Computed values

compound; symmetry; method; mean Bader basin volume (Ba) [Å³]; mean Bader basin volume (Ge) [Å³]; mean Bader basin volume (Te) [Å³]
Ba2GeTe5; Cm; r2SCAN+rVV10; 29.9; 20.7; 43.9